Relaxed structures from a DFT study of N on O's site next to Sn on Hf's site in HfO2 (P21/c)

They can include metastable forms and reference structures, such as a clean host or a free molecule. Learned potentials proposed many of the starting structures, and made any amorphous part.

A periodic cell (Hf47NO95Sn, charge +2, net moment 1 μB), relaxed in HSE06:
144
Lattice="-4.2463 10.3485 -5.2284 4.2463 10.3485 5.2284 11.134 -5.1742 -5.2284" pbc="T T T"
Sn 7.746 7.629 -9.041
O 6.416 6.437 -7.952
O 6.624 3.87 -7.755
O 6.729 9.067 -7.746
O 8.518 1.709 -7.052
O 3.468 6.839 -7.069
Hf 5.053 2.751 -6.768
Hf 5.126 7.986 -6.75
Hf -0.012 7.998 -6.744
Hf 7.33 0.211 -6.317
Hf 7.207 5.208 -6.343
Hf 2.221 5.391 -6.324
Hf 2.206 10.566 -6.319
Hf 7.356 10.572 -6.32
N 8.537 6.859 -6.095
O 9.051 -0.87 -6.024
O 3.937 4.28 -6.007
O 9.027 4.31 -6.015
O -1.214 9.481 -5.981
O 3.922 9.456 -6.029
O 9.087 9.498 -6.017
O 10.876 -3.833 -5.363
O 10.906 1.325 -5.353
O 5.765 11.691 -5.354
O 5.761 1.332 -5.339
O 0.657 6.512 -5.348
O 5.822 6.481 -5.308
O 10.983 6.501 -5.323
O 0.634 11.678 -5.327
O 10.909 11.68 -5.34
O 6.244 3.847 -5.091
O 1.114 9.034 -5.107
O 6.233 9.038 -5.131
O 8.372 6.428 -4.797
O 2.961 11.248 -4.45
O 8.085 11.246 -4.45
O 8.092 0.91 -4.441
O 2.966 6.074 -4.442
O -2.22 11.237 -4.344
Hf 4.649 10.155 -4.152
Hf 9.79 15.293 -4.172
Hf 9.779 -0.195 -4.148
Hf 9.909 4.921 -4.145
Hf 4.638 4.961 -4.116
Hf 9.787 10.15 -4.132
Hf -0.465 10.155 -4.117
Hf 12.049 2.347 -3.697
Hf 6.893 2.369 -3.683
Hf 12.058 7.539 -3.69
Hf 1.769 7.563 -3.708
Hf 6.83 7.639 -3.666
Hf 1.778 12.731 -3.701
Hf 6.876 12.721 -3.72
Hf 12.032 12.705 -3.712
O 8.638 -1.706 -3.395
O 3.464 3.483 -3.377
O 8.565 3.592 -3.403
O -1.657 8.656 -3.393
O 3.488 8.653 -3.398
O 8.564 8.703 -3.377
O 3.476 13.843 -3.396
O 8.583 13.82 -3.414
O -1.68 13.72 -3.273
O 5.329 1.255 -2.719
O 10.452 1.253 -2.733
O 0.201 6.449 -2.735
O 5.318 6.445 -2.716
O 10.468 6.408 -2.745
O 0.183 11.629 -2.696
O 5.316 11.594 -2.731
O 10.451 11.593 -2.726
O 5.353 16.79 -2.726
O 5.815 -1.261 -2.495
O 0.678 3.93 -2.505
O 5.785 3.918 -2.49
O 10.942 3.903 -2.516
O 0.672 9.104 -2.498
O 5.814 9.071 -2.509
O 10.916 9.072 -2.497
O 0.69 14.293 -2.503
O 5.807 14.264 -2.504
O 7.721 6.742 -1.997
O 2.515 1.692 -1.808
O 7.662 1.701 -1.842
O 12.778 1.707 -1.824
O 2.521 6.868 -1.817
O 12.774 6.88 -1.823
O 7.634 12.017 -1.845
O 2.526 12.059 -1.828
O 2.541 17.227 -1.834
Hf -0.906 2.807 -1.553
Hf 4.22 2.792 -1.511
Hf 9.355 2.816 -1.529
Hf -0.903 7.966 -1.543
Hf 4.217 7.958 -1.512
Hf 9.359 7.966 -1.544
Hf 4.242 13.157 -1.525
Hf -0.772 13.201 -1.428
Hf 1.323 0.21 -1.079
Hf 1.336 5.39 -1.098
Hf 6.46 5.376 -1.089
Hf 11.588 5.39 -1.086
Hf 1.375 10.564 -1.096
Hf 6.451 10.552 -1.071
Hf 1.364 15.765 -1.086
O 8.148 4.26 -0.762
O 13.302 4.29 -0.796
O 8.138 9.399 -0.765
O 3.056 9.459 -0.79
O 3.054 14.642 -0.79
O 3.009 4.243 -0.733
O 4.871 6.473 -0.102
O 10.027 6.508 -0.123
O 4.893 11.672 -0.113
O 0.222 3.846 0.089
O 5.354 3.843 0.124
O 10.486 3.856 0.1
O 0.236 9.008 0.116
O 5.367 9.001 0.109
O 10.494 9.023 0.117
O 0.265 14.204 0.129
O 5.378 14.191 0.11
O 0.232 19.365 0.115
O 7.244 6.118 0.737
O 2.069 6.011 0.815
O 12.355 6.069 0.782
O 2.107 11.217 0.805
O 7.222 11.246 0.776
O 2.103 16.42 0.786
Hf 3.778 4.938 1.108
Hf 8.92 4.968 1.085
Hf 3.804 10.128 1.096
Hf 8.917 10.122 1.09
Hf 3.813 15.314 1.079
Hf 6.023 7.548 1.527
Hf 11.157 7.549 1.526
Hf 6.016 12.715 1.531
O 2.616 8.624 1.812
O 2.612 13.827 1.812
O 7.717 8.674 1.857
O 4.454 6.435 2.5
O 4.45 11.607 2.499
O 4.928 9.097 2.736
Hf 3.363 7.968 3.697

A periodic cell (Hf47NO95Sn, charge +1), relaxed in HSE06:
144
Lattice="-4.2463 10.3485 -5.2284 4.2463 10.3485 5.2284 11.134 -5.1742 -5.2284" pbc="T T T"
Hf 7.652 7.664 -8.94
O 6.091 6.541 -8.069
O 6.677 3.966 -7.722
O 6.676 9.098 -7.723
N 8.697 6.527 -7.384
O 8.527 1.674 -7.07
O 3.382 6.877 -7.051
Hf 5.1 2.806 -6.757
Hf 5.094 7.952 -6.759
Hf -0.044 8.011 -6.717
Hf 7.313 0.223 -6.321
Sn 7.401 5.287 -6.285
Hf 2.202 5.394 -6.317
Hf 2.212 10.567 -6.302
Hf 7.329 10.559 -6.304
O 9.016 -0.889 -6.02
O 3.911 4.276 -6.01
O 8.995 9.355 -6.005
O 3.907 9.46 -6.011
O 9.052 4.151 -5.923
O -1.261 9.565 -5.884
O 5.817 6.453 -5.4
O 10.888 11.674 -5.352
O 5.747 1.338 -5.336
O 10.896 1.333 -5.336
O 0.64 6.511 -5.337
O 10.916 6.509 -5.342
O 0.607 11.668 -5.305
O 5.775 11.674 -5.338
O 6.262 3.844 -5.117
O 1.099 9.016 -5.088
O 6.224 8.999 -5.117
O 8.081 0.929 -4.457
O 8.185 6.15 -4.542
O 8.102 11.235 -4.456
O 2.972 6.057 -4.441
O 2.961 11.236 -4.433
Hf 9.748 -0.179 -4.145
Hf 9.837 4.948 -4.127
Hf 4.668 4.95 -4.145
Hf 4.672 10.129 -4.14
Hf 9.799 10.121 -4.144
Hf 9.803 15.332 -4.134
Hf -0.395 10.104 -4.029
Hf 6.897 2.389 -3.681
Hf 12.025 2.365 -3.703
Hf 1.789 7.53 -3.698
Hf 6.92 7.542 -3.725
Hf 12.025 7.551 -3.703
Hf 1.8 12.73 -3.698
Hf 6.908 12.72 -3.705
Hf 12.041 12.714 -3.706
O -2.25 11.185 -3.528
O 8.572 -1.657 -3.39
O 3.481 3.456 -3.391
O 8.582 3.529 -3.351
O -1.602 8.584 -3.398
O 3.483 8.644 -3.407
O 8.592 8.676 -3.372
O -1.663 13.822 -3.422
O 3.493 13.837 -3.395
O 8.628 13.828 -3.413
O 5.341 6.439 -2.766
O 5.324 1.267 -2.71
O 10.446 1.26 -2.724
O 0.22 6.413 -2.726
O 10.472 6.434 -2.72
O 0.28 11.601 -2.71
O 5.336 11.613 -2.734
O 10.453 11.616 -2.737
O 5.297 16.808 -2.712
O 5.775 -1.249 -2.475
O 0.678 3.907 -2.5
O 5.791 3.921 -2.496
O 10.939 3.91 -2.49
O 0.687 9.086 -2.482
O 5.809 9.095 -2.504
O 10.92 9.091 -2.499
O 0.664 14.255 -2.497
O 5.82 14.279 -2.503
O 7.671 6.838 -1.862
O 7.65 1.697 -1.818
O 12.779 1.675 -1.823
O 2.533 6.874 -1.826
O 12.799 6.872 -1.826
O 7.657 12.039 -1.832
O 2.55 12.061 -1.81
O 2.499 17.266 -1.795
O 2.482 1.697 -1.738
Hf -0.874 13.138 -1.561
Hf -0.902 2.825 -1.544
Hf 4.223 2.787 -1.509
Hf 9.357 2.811 -1.514
Hf -0.892 7.935 -1.514
Hf 4.249 7.97 -1.539
Hf 9.35 7.978 -1.52
Hf 4.247 13.153 -1.526
Hf 1.266 0.136 -1.211
Hf 1.34 5.392 -1.092
Hf 6.466 5.381 -1.094
Hf 11.593 5.397 -1.085
Hf 1.354 10.575 -1.075
Hf 6.459 10.56 -1.086
Hf 1.335 15.736 -1.087
O 3.039 4.288 -0.794
O 8.162 4.279 -0.758
O 13.324 4.311 -0.8
O 8.147 9.435 -0.753
O 3.054 9.461 -0.805
O 3.053 14.653 -0.799
O -0.057 1.336 -0.133
O 4.898 6.491 -0.134
O 10.016 6.507 -0.109
O 4.897 11.676 -0.122
O 5.364 3.837 0.115
O 10.5 3.848 0.117
O 0.181 3.897 0.088
O 0.261 9.024 0.129
O 5.366 9.005 0.109
O 10.476 9.028 0.129
O 0.236 14.201 0.113
O 5.365 14.19 0.121
O 0.26 19.38 0.106
O 2.082 6.058 0.785
O 7.224 6.082 0.787
O 12.339 6.081 0.777
O 2.09 11.238 0.793
O 7.2 11.238 0.808
O 2.075 16.4 0.787
Hf 3.787 4.955 1.078
Hf 8.93 4.97 1.096
Hf 3.779 10.122 1.056
Hf 8.91 10.144 1.104
Hf 3.794 15.312 1.081
Hf 6.026 7.534 1.516
Hf 11.132 7.558 1.534
Hf 6.016 12.727 1.532
O 2.601 8.632 1.821
O 2.605 13.826 1.824
O 7.681 8.706 1.897
O 4.458 6.426 2.487
O 4.44 11.589 2.466
O 4.9 9.077 2.697
Hf 3.327 7.955 3.701

A periodic cell (Hf47NO95Sn, charge -1), relaxed in HSE06:
144
Lattice="-4.2463 10.3485 -5.2284 4.2463 10.3485 5.2284 11.134 -5.1742 -5.2284" pbc="T T T"
Hf 7.759 7.534 -8.946
O 6.109 6.588 -8.092
N 6.681 3.998 -7.721
O 6.685 9.13 -7.736
O 8.48 6.859 -7.059
O 8.548 1.695 -7.046
O 3.391 6.889 -7.045
Hf 5.14 2.845 -6.767
Hf -0.017 7.977 -6.758
Hf 5.136 7.958 -6.78
Hf 7.34 0.227 -6.318
Sn 7.388 5.292 -6.298
Hf 2.216 5.393 -6.315
Hf 2.22 10.555 -6.307
Hf 7.34 10.566 -6.318
O 9.049 -0.886 -6.019
O 3.908 4.286 -6.006
O 9.129 4.273 -5.988
O -1.192 9.47 -6.027
O 3.926 9.465 -6.017
O 9.047 9.462 -6.019
O 10.916 -3.848 -5.387
O 5.804 6.462 -5.394
O 5.774 1.327 -5.341
O 10.909 1.327 -5.344
O 0.642 6.508 -5.344
O 10.9 6.502 -5.336
O 0.645 11.68 -5.338
O 5.77 11.671 -5.346
O 10.878 11.686 -5.336
O 6.232 3.819 -5.052
O 1.119 9.017 -5.11
O 6.243 8.997 -5.121
O 8.096 0.899 -4.441
O 8.104 6.032 -4.438
O 2.967 6.066 -4.439
O -2.162 11.231 -4.449
O 2.956 11.225 -4.421
O 8.082 11.218 -4.432
Hf 9.796 -0.211 -4.138
Hf 9.831 4.947 -4.116
Hf 4.675 4.956 -4.142
Hf -0.458 10.133 -4.141
Hf 4.675 10.127 -4.148
Hf 9.805 10.141 -4.137
Hf 9.822 15.324 -4.114
Hf 6.902 2.364 -3.689
Hf 12.037 2.367 -3.697
Hf 1.777 7.547 -3.701
Hf 6.918 7.531 -3.726
Hf 12.027 7.548 -3.7
Hf 1.769 12.719 -3.691
Hf 6.908 12.718 -3.696
Hf 11.993 12.791 -3.664
O 8.573 -1.655 -3.398
O 3.481 3.479 -3.396
O 8.614 3.472 -3.39
O -1.617 8.634 -3.409
O 3.488 8.642 -3.406
O 8.621 8.632 -3.415
O -1.651 13.812 -3.391
O 3.479 13.819 -3.406
O 8.589 13.822 -3.425
O 5.335 6.439 -2.751
O 5.328 1.258 -2.725
O 10.452 1.275 -2.732
O 0.217 6.425 -2.732
O 10.461 6.433 -2.722
O 0.196 11.598 -2.723
O 5.314 11.607 -2.733
O 10.454 11.599 -2.723
O 5.322 16.782 -2.729
O 5.791 -1.251 -2.496
O 0.678 3.917 -2.498
O 5.795 3.92 -2.472
O 10.94 3.917 -2.488
O 0.693 9.089 -2.494
O 5.812 9.094 -2.509
O 10.932 9.091 -2.495
O 0.662 14.258 -2.482
O 5.796 14.271 -2.498
O 2.526 1.704 -1.832
O 7.648 1.703 -1.804
O 12.776 1.703 -1.817
O 2.531 6.873 -1.818
O 7.648 6.875 -1.829
O 12.776 6.881 -1.821
O 7.644 12.048 -1.837
O 2.515 12.058 -1.812
O 2.516 17.231 -1.822
Hf -0.893 2.806 -1.531
Hf 4.233 2.8 -1.52
Hf 9.361 2.802 -1.521
Hf -0.879 7.962 -1.53
Hf 4.243 7.979 -1.533
Hf 9.359 7.977 -1.526
Hf -0.927 13.132 -1.522
Hf 4.231 13.154 -1.527
Hf 1.336 0.213 -1.103
Hf 1.34 5.383 -1.086
Hf 6.461 5.391 -1.086
Hf 11.597 5.391 -1.07
Hf 1.333 10.561 -1.084
Hf 6.467 10.574 -1.102
Hf 1.323 15.748 -1.068
O 3.042 4.28 -0.778
O 8.165 4.291 -0.787
O 13.294 4.289 -0.796
O 3.053 9.47 -0.801
O 8.171 9.465 -0.798
O 3.038 14.646 -0.797
O 4.888 6.501 -0.121
O 9.999 6.506 -0.116
O 4.892 11.681 -0.124
O 0.23 3.845 0.11
O 5.36 3.844 0.132
O 10.478 3.841 0.115
O 0.27 9.014 0.131
O 5.366 9.014 0.106
O 10.486 9.019 0.114
O 0.228 14.19 0.121
O 5.355 14.197 0.115
O 0.245 19.369 0.072
O 2.084 6.049 0.799
O 7.205 6.057 0.794
O 12.308 6.06 0.798
O 2.083 11.229 0.797
O 7.208 11.236 0.786
O 2.07 16.412 0.798
Hf 3.791 4.946 1.105
Hf 8.919 4.96 1.089
Hf 3.798 10.133 1.079
Hf 8.92 10.14 1.081
Hf 3.773 15.321 1.082
Hf 6.018 7.546 1.524
Hf 11.145 7.552 1.53
Hf 6.021 12.727 1.52
O 2.614 8.641 1.817
O 7.729 8.644 1.814
O 2.605 13.817 1.816
O 4.449 6.428 2.501
O 4.454 11.607 2.478
O 4.929 9.093 2.711
Hf 3.354 7.987 3.707

A periodic cell (Hf47NO95Sn, charge +2, net moment 1 μB), relaxed in DD-r2SCAN (22% exact exchange):
144
Lattice="-4.2408 10.328 -5.2028 4.2408 10.328 5.2028 11.0645 -5.164 -5.2028" pbc="T T T"
Sn 7.68 7.614 -8.996
O 6.353 6.426 -7.908
O 6.576 3.864 -7.722
O 6.686 9.046 -7.712
O 8.44 1.728 -6.998
O 3.416 6.845 -7.016
Hf 5.012 2.742 -6.733
Hf -0.03 7.978 -6.708
Hf 5.086 7.965 -6.717
Hf 7.276 0.208 -6.285
Hf 7.156 5.198 -6.315
Hf 2.19 5.377 -6.292
Hf 2.177 10.54 -6.286
Hf 7.302 10.547 -6.289
N 8.466 6.862 -6.054
O 9.005 -0.848 -6.013
O 3.915 4.291 -5.995
O 8.98 4.323 -6.007
O -1.213 9.482 -5.966
O 3.901 9.455 -6.015
O 9.04 9.497 -6.004
O 10.803 -3.822 -5.327
O 5.71 1.33 -5.307
O 10.831 1.326 -5.32
O 0.632 6.501 -5.316
O 5.771 6.467 -5.278
O 10.908 6.491 -5.294
O 0.611 11.656 -5.296
O 5.715 11.668 -5.322
O 10.834 11.66 -5.308
O 6.205 3.836 -5.07
O 1.1 9.014 -5.085
O 6.197 9.016 -5.109
O 8.305 6.402 -4.76
O 8.028 0.89 -4.402
O 2.924 6.041 -4.399
O 2.921 11.205 -4.409
O 8.019 11.204 -4.412
O -2.235 11.2 -4.301
Hf 9.723 -0.192 -4.127
Hf 9.85 4.917 -4.127
Hf 4.605 4.953 -4.095
Hf -0.474 10.139 -4.096
Hf 4.618 10.135 -4.129
Hf 9.73 10.132 -4.111
Hf 9.733 15.266 -4.148
Hf 11.977 2.347 -3.679
Hf 6.846 2.366 -3.664
Hf 11.988 7.527 -3.671
Hf 1.749 7.551 -3.688
Hf 1.759 12.707 -3.682
Hf 6.831 12.698 -3.701
Hf 11.961 12.683 -3.693
Hf 6.788 7.621 -3.649
O 8.602 -1.724 -3.396
O 3.453 3.454 -3.378
O 8.521 3.574 -3.4
O -1.643 8.617 -3.395
O 3.476 8.614 -3.398
O 8.525 8.67 -3.374
O 3.463 13.796 -3.393
O 8.546 13.772 -3.414
O -1.675 13.68 -3.268
O 5.289 1.249 -2.7
O 10.387 1.247 -2.715
O 0.186 6.434 -2.715
O 5.28 6.429 -2.698
O 10.403 6.395 -2.727
O 0.169 11.604 -2.679
O 5.276 11.569 -2.711
O 10.386 11.568 -2.706
O 5.312 16.755 -2.706
O 5.787 -1.257 -2.486
O 0.675 3.924 -2.496
O 5.756 3.912 -2.481
O 10.887 3.898 -2.508
O 0.668 9.089 -2.489
O 5.784 9.056 -2.497
O 10.864 9.057 -2.49
O 5.779 14.238 -2.495
O 0.686 14.265 -2.494
O 7.67 6.739 -1.972
O 2.482 1.709 -1.778
O 7.607 1.715 -1.816
O 12.695 1.726 -1.796
O 2.488 6.875 -1.787
O 12.691 6.889 -1.793
O 7.578 12.011 -1.817
O 2.493 12.057 -1.796
O 2.507 17.214 -1.802
Hf -0.903 2.798 -1.543
Hf 4.198 2.782 -1.502
Hf 9.307 2.807 -1.52
Hf -0.9 7.947 -1.535
Hf 4.194 7.939 -1.502
Hf 9.312 7.947 -1.535
Hf 4.219 13.128 -1.515
Hf -0.768 13.173 -1.424
Hf 1.311 0.206 -1.072
Hf 1.323 5.376 -1.091
Hf 6.422 5.361 -1.08
Hf 11.528 5.376 -1.081
Hf 1.363 10.54 -1.09
Hf 6.413 10.527 -1.065
Hf 1.352 15.73 -1.078
O 8.118 4.265 -0.769
O 13.251 4.303 -0.81
O 8.107 9.396 -0.775
O 3.056 9.463 -0.805
O 3.053 14.635 -0.802
O 3.006 4.253 -0.745
O 4.84 6.462 -0.095
O 9.972 6.496 -0.117
O 4.861 11.65 -0.105
O 0.229 3.835 0.086
O 5.333 3.833 0.122
O 10.443 3.846 0.096
O 0.241 8.99 0.11
O 5.347 8.98 0.107
O 10.451 9.003 0.112
O 0.271 14.174 0.124
O 5.359 14.16 0.106
O 0.238 19.326 0.112
O 2.044 5.978 0.832
O 12.283 6.037 0.798
O 7.197 6.087 0.753
O 2.082 11.171 0.823
O 7.175 11.205 0.792
O 2.079 16.364 0.804
Hf 3.762 4.93 1.106
Hf 8.882 4.961 1.083
Hf 3.79 10.111 1.093
Hf 8.878 10.104 1.087
Hf 3.799 15.287 1.076
Hf 5.995 7.536 1.523
Hf 11.105 7.537 1.519
Hf 5.989 12.692 1.525
O 2.625 8.584 1.784
O 7.698 8.638 1.835
O 2.622 13.776 1.785
O 4.433 6.418 2.495
O 4.429 11.581 2.495
O 4.917 9.081 2.72
Hf 3.358 7.949 3.681

A periodic cell (Hf47NO95Sn, charge +1), relaxed in DD-r2SCAN (22% exact exchange):
144
Lattice="-4.2408 10.328 -5.2028 4.2408 10.328 5.2028 11.0645 -5.164 -5.2028" pbc="T T T"
Hf 7.595 7.646 -8.901
O 6.04 6.519 -8.019
O 6.631 3.957 -7.689
O 6.63 9.079 -7.692
N 8.629 6.516 -7.342
O 8.454 1.688 -7.022
O 3.333 6.882 -6.999
Hf 5.06 2.796 -6.725
Hf 5.052 7.933 -6.725
Hf -0.061 7.99 -6.685
Hf 7.26 0.218 -6.292
Sn 7.341 5.272 -6.256
Hf 2.173 5.379 -6.287
Hf 2.183 10.542 -6.273
Hf 7.274 10.533 -6.275
O 8.97 -0.87 -6.009
O 3.89 4.286 -5.999
O 8.944 9.346 -5.994
O 3.888 9.461 -6
O 8.998 4.155 -5.91
O -1.261 9.556 -5.87
O 5.77 6.439 -5.37
O 5.699 1.337 -5.306
O 10.823 1.331 -5.306
O 0.617 6.5 -5.307
O 10.843 6.497 -5.316
O 0.585 11.646 -5.278
O 5.726 11.652 -5.309
O 10.814 11.651 -5.323
O 6.227 3.836 -5.098
O 1.087 8.997 -5.07
O 6.187 8.978 -5.098
O 8.123 6.126 -4.515
O 8.018 0.909 -4.42
O 2.931 6.025 -4.402
O 2.922 11.193 -4.394
O 8.039 11.194 -4.421
Hf 9.694 -0.178 -4.126
Hf 4.636 4.943 -4.126
Hf 9.779 4.94 -4.111
Hf 4.641 10.112 -4.12
Hf 9.743 10.102 -4.126
Hf 9.748 15.304 -4.114
Hf -0.404 10.088 -4.014
Hf 6.853 2.386 -3.665
Hf 11.955 2.362 -3.687
Hf 1.768 7.519 -3.681
Hf 6.874 7.529 -3.708
Hf 11.956 7.537 -3.688
Hf 1.782 12.707 -3.683
Hf 6.864 12.697 -3.689
Hf 11.971 12.691 -3.688
O -2.254 11.148 -3.516
O 8.536 -1.674 -3.391
O 3.469 3.429 -3.393
O -1.592 8.553 -3.398
O 3.473 8.606 -3.411
O 8.554 8.642 -3.371
O -1.649 13.773 -3.428
O 3.483 13.788 -3.397
O 8.591 13.781 -3.414
O 8.542 3.507 -3.348
O 5.286 1.261 -2.694
O 10.382 1.254 -2.708
O 0.206 6.397 -2.71
O 5.303 6.423 -2.748
O 10.408 6.418 -2.705
O 0.269 11.576 -2.696
O 5.298 11.587 -2.717
O 10.389 11.589 -2.721
O 5.259 16.772 -2.695
O 5.748 -1.245 -2.47
O 0.675 3.901 -2.494
O 5.762 3.914 -2.49
O 10.887 3.903 -2.485
O 0.683 9.069 -2.477
O 5.781 9.077 -2.497
O 10.869 9.074 -2.493
O 0.661 14.228 -2.492
O 5.793 14.252 -2.496
O 7.596 1.713 -1.793
O 12.701 1.688 -1.8
O 7.618 6.838 -1.84
O 2.501 6.882 -1.8
O 12.719 6.876 -1.802
O 7.604 12.032 -1.808
O 2.52 12.058 -1.784
O 2.469 17.249 -1.77
O 2.454 1.711 -1.713
Hf -0.867 13.106 -1.557
Hf -0.899 2.814 -1.538
Hf 4.2 2.778 -1.502
Hf 9.31 2.803 -1.506
Hf -0.889 7.917 -1.508
Hf 4.227 7.95 -1.533
Hf 9.305 7.958 -1.514
Hf 4.226 13.124 -1.519
Hf 1.257 0.135 -1.203
Hf 1.33 5.378 -1.089
Hf 6.431 5.366 -1.09
Hf 11.534 5.381 -1.082
Hf 6.424 10.535 -1.082
Hf 1.346 10.55 -1.073
Hf 1.326 15.701 -1.084
O 3.039 4.301 -0.811
O 8.135 4.287 -0.77
O 13.273 4.32 -0.815
O 8.12 9.433 -0.766
O 3.054 9.462 -0.82
O 3.052 14.644 -0.815
O -0.069 1.331 -0.127
O 4.869 6.48 -0.13
O 9.963 6.495 -0.105
O 4.868 11.654 -0.117
O 5.346 3.827 0.108
O 10.457 3.837 0.11
O 0.19 3.885 0.081
O 0.267 9.003 0.12
O 5.348 8.985 0.103
O 10.434 9.008 0.122
O 0.243 14.169 0.105
O 5.347 14.16 0.114
O 0.268 19.339 0.102
O 2.061 6.025 0.796
O 12.27 6.049 0.789
O 7.179 6.051 0.799
O 2.069 11.194 0.805
O 7.155 11.196 0.82
O 2.054 16.348 0.798
Hf 3.775 4.948 1.07
Hf 8.893 4.962 1.09
Hf 3.767 10.105 1.05
Hf 8.874 10.126 1.097
Hf 3.781 15.284 1.075
Hf 6 7.522 1.507
Hf 11.082 7.545 1.525
Hf 5.991 12.704 1.522
O 2.609 8.594 1.792
O 2.613 13.778 1.796
O 7.664 8.669 1.871
O 4.438 6.411 2.478
O 4.42 11.565 2.46
O 4.892 9.061 2.679
Hf 3.326 7.936 3.681

A periodic cell (Hf47NO95Sn, charge -1), relaxed in DD-r2SCAN (22% exact exchange):
144
Lattice="-4.2408 10.328 -5.2028 4.2408 10.328 5.2028 11.0645 -5.164 -5.2028" pbc="T T T"
Hf 7.695 7.521 -8.901
O 6.054 6.569 -8.042
N 6.633 3.993 -7.688
O 6.638 9.112 -7.704
O 8.474 1.711 -6.994
O 3.342 6.895 -6.992
O 8.405 6.859 -7.005
Hf 5.1 2.837 -6.735
Hf 5.092 7.94 -6.744
Hf -0.034 7.958 -6.724
Hf 7.285 0.224 -6.288
Sn 7.332 5.282 -6.265
Hf 2.186 5.379 -6.284
Hf 2.19 10.531 -6.277
Hf 7.285 10.541 -6.287
O 9.003 -0.864 -6.008
O 3.886 4.295 -5.992
O 9.079 4.286 -5.977
O -1.188 9.472 -6.016
O 3.905 9.468 -6.005
O 9 9.462 -6.007
O 10.842 -3.839 -5.355
O 5.757 6.45 -5.364
O 5.725 1.329 -5.31
O 10.835 1.327 -5.312
O 0.618 6.497 -5.312
O 10.826 6.491 -5.305
O 0.621 11.659 -5.307
O 5.721 11.65 -5.314
O 10.804 11.665 -5.305
O 1.106 8.997 -5.09
O 6.205 8.977 -5.101
O 6.199 3.815 -5.034
O 8.031 0.878 -4.402
O 2.927 6.034 -4.399
O 8.039 6.001 -4.399
O -2.176 11.19 -4.41
O 2.915 11.182 -4.381
O 8.015 11.174 -4.392
Hf 9.74 -0.208 -4.118
Hf 4.644 4.949 -4.122
Hf 9.772 4.94 -4.097
Hf -0.465 10.116 -4.121
Hf 4.643 10.11 -4.126
Hf 9.748 10.124 -4.116
Hf 9.766 15.296 -4.095
Hf 6.857 2.364 -3.671
Hf 11.967 2.365 -3.679
Hf 1.757 7.535 -3.684
Hf 6.873 7.52 -3.708
Hf 11.957 7.536 -3.682
Hf 1.748 12.698 -3.673
Hf 6.862 12.696 -3.679
Hf 11.924 12.768 -3.648
O 8.535 -1.67 -3.398
O 8.578 3.446 -3.39
O 3.47 3.452 -3.398
O -1.603 8.597 -3.411
O 3.476 8.604 -3.407
O 8.585 8.595 -3.416
O -1.638 13.765 -3.391
O 3.467 13.772 -3.407
O 8.552 13.774 -3.429
O 5.289 1.253 -2.707
O 10.388 1.269 -2.713
O 0.203 6.41 -2.713
O 5.296 6.424 -2.733
O 10.397 6.418 -2.703
O 0.182 11.573 -2.705
O 5.274 11.581 -2.714
O 10.39 11.573 -2.705
O 5.283 16.747 -2.711
O 5.763 -1.246 -2.489
O 0.674 3.912 -2.491
O 5.767 3.914 -2.466
O 10.887 3.911 -2.482
O 0.69 9.073 -2.487
O 5.785 9.077 -2.503
O 10.879 9.074 -2.488
O 0.659 14.231 -2.475
O 5.768 14.244 -2.491
O 2.495 1.721 -1.806
O 7.592 1.721 -1.778
O 12.696 1.719 -1.79
O 2.5 6.88 -1.791
O 7.592 6.881 -1.802
O 12.696 6.888 -1.794
O 7.589 12.044 -1.811
O 2.484 12.054 -1.785
O 2.486 17.217 -1.796
Hf -0.89 2.796 -1.523
Hf 4.211 2.791 -1.512
Hf 9.313 2.794 -1.513
Hf -0.877 7.944 -1.522
Hf 4.221 7.96 -1.526
Hf 9.312 7.958 -1.518
Hf -0.925 13.102 -1.514
Hf 4.209 13.125 -1.519
Hf 1.326 0.21 -1.098
Hf 1.329 5.37 -1.081
Hf 6.426 5.377 -1.081
Hf 11.537 5.377 -1.065
Hf 1.323 10.537 -1.079
Hf 6.432 10.55 -1.097
Hf 1.313 15.713 -1.064
O 3.04 4.292 -0.792
O 8.138 4.303 -0.802
O 13.243 4.301 -0.811
O 3.051 9.471 -0.815
O 8.145 9.466 -0.812
O 3.037 14.638 -0.811
O 4.858 6.49 -0.115
O 9.945 6.496 -0.11
O 4.863 11.66 -0.118
O 0.237 3.835 0.105
O 5.342 3.834 0.126
O 10.435 3.832 0.11
O 0.275 8.994 0.125
O 5.349 8.994 0.099
O 10.443 9 0.109
O 0.235 14.159 0.115
O 5.336 14.167 0.109
O 0.253 19.328 0.065
O 2.063 6.017 0.814
O 7.159 6.024 0.808
O 12.239 6.028 0.813
O 2.062 11.186 0.811
O 7.162 11.194 0.8
O 2.049 16.358 0.812
Hf 3.778 4.94 1.1
Hf 8.882 4.954 1.084
Hf 3.786 10.116 1.073
Hf 8.883 10.123 1.076
Hf 3.76 15.294 1.078
Hf 5.992 7.534 1.516
Hf 11.095 7.54 1.522
Hf 5.995 12.705 1.512
O 2.622 8.603 1.789
O 7.712 8.607 1.787
O 2.613 13.768 1.789
O 4.429 6.413 2.493
O 4.434 11.582 2.472
O 4.92 9.077 2.692
Hf 3.351 7.967 3.688
